formula; space group; case; method; result
KGaBr6; P1; -3% uniaxial strain along [001]; PBEsol; theoretical smallest direct gap 2.232 eV
RbLiZnTe2; I-4m2; -; EV93; theoretical smallest direct gap 2.147 eV
NaSnF2Br; P21/m; on the lattice of NaSnF2Cl; HSE06; "theoretical smallest direct gap 4.182 eV; hole mass (harmonic mean over directions) 1.162 m_e"
Ca2AuO2I; R-3m; -; WC; theoretical smallest direct gap 2.693 eV